Calculated properties

| Compound | Symmetry | Functional | Result |
|---|---|---|---|
| Na4Ca2SnP4 | Cc, monoclinic | r2SCAN+rVV10 | distance to the next valence band 0.18 eV |
| Sr2HTeF | I-4m2 | r2SCAN shifted to the HSE06 gap | refractive index at 589 nm (across c) 2.29; refractive index at 589 nm (along c) 2.20 |
| FeSbO2Cl | P1, triclinic | r2SCAN+U+rVV10 | net moment 0.00 μB/atom |
| C14H8N2O9Ru3 | P-1, triclinic | r2SCAN+rVV10 | mean Bader charge (N) -1.28 e; mean Bader charge (H) 0.03 e; mean Bader charge (Ru) 0.74 e; mean Bader charge (C) 0.78 e; mean Bader charge (O) -1.19 e |